Calculations on YNbSn(100) surface (P4/nmm, tetragonal) (4.2 Å film) with HSE06 (remark: doubtful) yield an electronic density of states near the Fermi level (within about 0.2 eV) of 0.966 states/eV per atom.
Calculations on the (110) surface of SrSc4Ni5 (P4/mmm) (4.5 Å film) with PBEsol yield an electronic density of states near the Fermi level (within about 0.2 eV) of 0.786 states/eV per atom.
Calculations on a (010)-oriented film of MnIr5 (about 11 Å thick, with Pt for the outermost Ir) with HISS yield an electronic density of states near the Fermi level (within about 0.2 eV) of 0.442 states/eV per atom, a spin polarization P close to the Fermi level of 7.43 % and a maximum local spin moment of 4.216 Bohr magnetons.
Calculations on SrMgZn (P-6m2, hexagonal) with r²SCAN-L yield an electronic density of states near the Fermi level (within about 0.2 eV) of 0.865 states/eV per atom and a Fermi velocity averaged over the Fermi surface of 5.199 10⁵ m/s.
With MS0, we obtain for Ti3MoAl2(10-10) surface (P-3m1, trigonal) (15.4 Å film) an electronic density of states near the Fermi level (within about 0.2 eV) of 0.575 states/eV per atom.
With HSE06, we obtain for Au2AgIn(100) surface (I-4m2, tetragonal) (10.2 Å film) (remark: doubtful) an electronic density of states near the Fermi level (within about 0.2 eV) of 0.253 states/eV per atom.
Calculations on Fe5Co3(100) surface (I4/mmm, tetragonal) (9.9 Å film) with HSE06 yield an electronic density of states near the Fermi level (within about 0.2 eV) of 0.205 states/eV per atom and a maximum local spin moment of 3.283 Bohr magnetons.
With rev-vdW-DF2, we obtain for MgSc3Ir2(110) surface (P4/mmm, tetragonal) (8.8 Å film) (remark: doubtful) an electronic density of states near the Fermi level (within about 0.2 eV) of 0.832 states/eV per atom.
Calculations on BaSr2RhO5(010) surface (Immm, orthorhombic) (11.9 Å film) with PBEsol yield an electronic density of states near the Fermi level (within about 0.2 eV) of 0.361 states/eV per atom, a spin polarization P close to the Fermi level of -31.53 % and a maximum local spin moment of 0.673 Bohr magnetons.
Calculations on Nb8In(100) surface (I4/mmm, tetragonal) (4.9 Å film) with r²SCAN (remark: doubtful) yield an electronic density of states near the Fermi level (within about 0.2 eV) of 0.909 states/eV per atom.
Calculations on LaGa2Si2(10-11) surface (P-3m1, trigonal) (13.0 Å film) with HSE06 yield an electronic density of states near the Fermi level (within about 0.2 eV) of 0.249 states/eV per atom.
Calculations on a (010)-oriented film of Hf2CuGe (about 8 Å thick (on the ordered crystal's own axes), with Au for the outermost Cu) with HSE06 yield an electronic density of states near the Fermi level (within about 0.2 eV) of 0.585 states/eV per atom.
With HSE06, we obtain for Mg3RhAg2(101) surface (P4/mmm, tetragonal) (9.1 Å film) an electronic density of states near the Fermi level (within about 0.2 eV) of 0.340 states/eV per atom.
With r²SCAN, we obtain for Co3Ni2Al5(110) surface (P4/mmm, tetragonal) (8.0 Å film) an electronic density of states near the Fermi level (within about 0.2 eV) of 0.603 states/eV per atom.
Calculations on Ta3Mo5 (I4/mmm, tetragonal) with mBEEF yield an electronic density of states near the Fermi level (within about 0.2 eV) of 0.521 states/eV per atom.
With rVV10, we obtain for a (110) film of ScZrPtPd (about 9 Å thick) an electronic density of states near the Fermi level (within about 0.2 eV) of 0.985 states/eV per atom.
With PBEsol, we obtain for YSc4Pd5(110) surface (P4/mmm, tetragonal) (7.0 Å film) an electronic density of states near the Fermi level (within about 0.2 eV) of 0.655 states/eV per atom.
Calculations on Ti2Ga3 (P4/m, tetragonal) with BEEF-vdW yield an electronic density of states near the Fermi level (within about 0.2 eV) of 0.550 states/eV per atom.
Calculations on ordered Sr0.5Ca0.5AuSn(11-20) surface (P-3m1, trigonal) (4.8 Å film) with PBEsol yield an electronic density of states near the Fermi level (within about 0.2 eV) of 0.474 states/eV per atom.
With r²SCAN, we obtain for the (110) surface of CsCl-type LuCd (Pm-3m) (10.2 Å film) an electronic density of states near the Fermi level (within about 0.2 eV) of 1.025 states/eV per atom.
Calculations on AuCuSi(110) surface (F-43m, cubic) (6.1 Å film) with HSE06 yield an electronic density of states near the Fermi level (within about 0.2 eV) of 0.310 states/eV per atom.
With r²SCAN, we obtain for the (110) surface of Zr2PdGa (P4/mmm) (6.4 Å film) an electronic density of states near the Fermi level (within about 0.2 eV) of 0.821 states/eV per atom.
With r²SCAN, we obtain for BaSr2Ca3(110) surface (P4/mmm, tetragonal) (9.7 Å film) an electronic density of states near the Fermi level (within about 0.2 eV) of 1.483 states/eV per atom.
Calculations on Sc2PtPd(110) surface (Fm-3m, cubic) (11.5 Å film) with PBEsol yield an electronic density of states near the Fermi level (within about 0.2 eV) of 0.678 states/eV per atom.